CoFe3Sc6Mg2 [I4mm] by PET-OMat-S (machine-learned potential) => volume 18.0 Å^3/atom
ordered Hf0.75Ti0.25Ir [Imm2], -1.5% biaxial strain parallel to (100) by hybrid DFT (HSE06) => DOS within ~0.2 eV of EF 0.344 states/eV per atom, elastic strain energy 12.06 meV/atom, average in-plane stress (tensile positive) -7.635 GPa
HfNb2TaN4 [Pmm2] by r2SCAN+SOC => E_f -1.36 eV/atom
CdHg4SeTe4 [R3m], +4.5% biaxial strain in the (11-20) plane, other dimensions held by SevenNet-l3i5 (machine-learned potential) => elastic strain energy 32.17 meV/atom, average in-plane stress (tensile positive) 2.931 GPa